Q: What does PBEsol + Landauer transport give for copper impurity at the Σ5 (310)[001] symmetric tilt boundary in fcc rhodium (on Rh sites, solute coverage 4.38 atoms/nm²) (remark: the same calculation in r2SCAN missed its lab check on pure metals' clean boundaries; may not be converged)?
A: The added area-specific resistance vs. the undoped boundary is 0.055 fΩ m², the AR is 0.599 fΩ m², the mean probability of electron backscattering at the interface is 58.5 % and the area-normalized Landauer conductance is 0.9766 ×10¹⁵ S/m².

Task: estimate the r2SCAN result for a freestanding 0.45-nm-thick (110)-oriented thin film of tungsten disilicide (WSi2) in No. 139 (2 monolayers) (remark: this method missed its lab check on elements' work functions).
Answer: work function 4.36 eV

Q: What does transition-state theory on rev-vdW-DF2//r2SCAN+rVV10 give for the reaction Hf(NEtMe)4 → Hf(NEtMe)3* + NEtMe* (Hf(NEtMe)4 = tetrakis(ethylmethylamido)hafnium) at a full inhibitor layer of acetic acid (bound by AcOH → C2H3O2* + ½ H2; 6.7 per nm²), less one molecule per cell, on pristine Cu(111) (A = 1.48 nm², P = 10 Pa) (remark: not checked against measurements; the inhibitors move aside, over an unknown barrier; with estimated vibrations)?
A: The log10 of the net rate per site in s⁻¹ at 150 °C, ignoring competing reactions is -16.9, the log10 of the net rate per site in s⁻¹ at 250 °C, ignoring competing reactions is -14.8 and the log10 of the net rate per site in s⁻¹ at 350 °C, ignoring competing reactions is -13.3.

Task: estimate the PBE0-D3(BJ)//ωB97X-D3(BJ) result for gaseous Mo(CO)3(NH3) (name: amminetricarbonylmolybdenum) (remark: not checked against measurements).
Answer: VIE 7.50 eV, adiabatic ionization potential 7.24 eV, electron affinity at the fixed neutral geometry 0.73 eV, AEA 0.83 eV and vertical photodetachment energy of the anion 0.88 eV

Task: estimate the RPBE on rescaled r2SCAN geometries result for a free-standing 0.48 nm thick (100) film of W in Im-3m (3 atomic layers, 300 K, current along [011]) (remark: not checked against measurements; functionals differ widely on its moments).
Answer: Sharvin conductance per width GSh/W at a Fermi-level offset of -0.2 eV 9.36 G₀/nm, Sharvin conductance per width GSh/W at a Fermi-level offset of -0.1 eV 10.4 G₀/nm, Sharvin conductance per width GSh/W at a Fermi-level offset of +0.1 eV 11.1 G₀/nm and Sharvin conductance per width GSh/W at a Fermi-level offset of +0.2 eV 11.0 G₀/nm

Task: estimate the harmonic transition-state theory on r2SCAN+rVV10//rev-vdW-DF2 result for the reaction Ti(CH3CH(CH3)O)2* + H* → Ti(CH3CH(CH3)O)* + CH3CH(CH3)OH* on N/Ti-terminated TiN(100) (remark: the same calculation in rev-vdW-DF2 missed its lab check on barriers).
Answer: log10 of the forward rate constant in s⁻¹ at 200 °C, per site at unit coverages -14.9, log10 of the forward rate constant in s⁻¹ at 300 °C, per site at unit coverages -10.0, log10 of the forward rate constant in s⁻¹ at 400 °C, per site at unit coverages -6.5 and log10 of the reverse rate coefficient in s⁻¹ per surface site at 300 °C, for unit coverages of the reacting species 10.1

Q: What does transition-state theory on ωB97M-V//r2SCAN+rVV10 give for H2 adsorbed on a full inhibitor layer of trimethoxy(propyl)silane (bound by Si(nPr)(OMe)3 + H* → SiC5H13O2* + CH4O; 2.5 per nm²) on a-HfO2 with a surface OH coverage of 6.7 per nm² (A = 1.19 nm², P = 10 Pa) (remark: r2SCAN+rVV10 missed its lab check on layers' densities and losses; one patch of a glass that a learned potential made; the reference surface relaxed to a lower form)?
A: The log10 of the equilibrium fractional coverage by the intact molecule at 250 °C, ignoring reactions is -6.7.

Task: estimate the r2SCAN+rVV10 result for a single Na adatom on free-standing monolayer h-BN with a six-atom ring vacancy (adsorbed state, 66-atom supercell of the sheet).
Answer: energy of the highest occupied state referenced to the atom-side vacuum level -4.19 eV and bottom empty electronic level, measured from the vacuum level on the side where the atom sits -2.77 eV

Q: What does r2SCAN on r2SCAN+rVV10 geometries give for a surface O atom (bonded to Si, and to Mo of the adsorbate; 0.1 Å below the adsorbate-free surface's top heavy atom) beside the adsorbed product of the step O-H* + MoO2Cl2 → O-MoO2Cl* + HCl on silicon (111) surface with one OH bonded to every outermost atom (surface coverage 0.87 nm⁻²) (remark: an idealized termination; the product may have lower forms)?
A: The Bader atomic charge q(O) in the electronic ground state is -1.28 e.

Q: What does r2SCAN give for an O vacancy filled by one H in amorphous In-Ga-Zn oxide, In:Ga:Zn atomic ratio 3:1:1 (total charge 0, r(H–Zn) = 1.74 Å, r(H–In) = 1.93 Å, r(H···O) = 2.46 Å to the nearest O) (remark: a learned potential made the glass)?
A: The Bader atomic charge of H is -0.40 e.

Q: What does HISS give for a-InGaZnO4 (cooled at 270 K/ps) with interstitial H (remark: a learned potential made the glass; not checked against measurements; leaves out levels buried in the valence band; some of its traps are shallow in r2SCAN, and may ionise in a larger cell)?
A: The standard deviation over sites of the filled Kohn-Sham defect level (charge -1, as a hydroxyl beside two trapped electrons) is 0.54 eV.

Task: estimate the RPBE on rescaled rev-vdW-DF2 geometries result for Ti substituting for one Al atom at a depth of 4.1 Å in Al/Co-terminated CoAl(110) (remark: the same calculation in rev-vdW-DF2 missed its lab check on pure metals).
Answer: formation energy of substitutional Ti on the Al site (referenced to the elemental solids) -0.01 eV